We ran harmonic transition-state theory on rev-vdW-DF2 on the reaction RuO(EtCp)* → Ru(EtCp)* + O* on Ru(10-11) (remark: this method missed its lab check on barriers) and found that its log10 of the forward rate constant in s⁻¹ (200 °C) is 11.1, its log10 of the forward rate constant in s⁻¹ (300 °C) is 11.4, its log10 of the forward rate constant in s⁻¹ (400 °C) is 11.6 and its log10 of the backward rate constant in s⁻¹ (300 °C, per site at unit coverages) is 6.5. We ran harmonic transition-state theory on rev-vdW-DF2 on *CH2CHO → *CH2CH + *O over Mo(110) (remark: this method missed its lab check on barriers) and found that its log10 of the forward rate constant in s⁻¹ (200 °C) is 7.8, its log10 of the forward rate constant in s⁻¹ (300 °C) is 8.7, its log10 of the forward rate constant in s⁻¹ (400 °C) is 9.4 and its log10 of the backward rate constant in s⁻¹ (300 °C, per site at unit coverages) is -6.5.